Simulation summary

Calculations on ZnCu2SiTe4 (space group I-4, #82) with r²SCAN+rVV10 yield a density of 5.80 g/cm^3, a decomposition energy (negative if stable) of 6 meV per atom and a cohesive energy (E_coh) of 3.31 eV/atom. In experiments on ZnCu2SiTe4 (stannite, I-42m), the density is 5.77 g/cm³ (300 K, X-ray).
Calculations on VScB4 (space group P6/mmm, #191) with r2SCAN yield a density of 4.38 g/cm^3, a decomposition energy (negative if stable) of 26 meV per atom, a cohesive energy (E_coh) of 6.44 eV/atom and a total DOS at the Fermi energy of 0.19 per eV per atom.
With r2SCAN, we obtain for LiSi8 (space group Pmm2, #25) a density of 2.32 g/cm^3, a cohesive energy (E_coh) of 4.27 eV/atom and a total DOS at the Fermi energy of 0.308 per eV per atom.
Calculations on AlSrGeH (space group P3m1, #156) with r²SCAN+rVV10 yield a density of 4.08 g/cm^3, a decomposition energy (negative if stable) of -63 meV per atom and a cohesive energy (E_coh) of 3.65 eV/atom.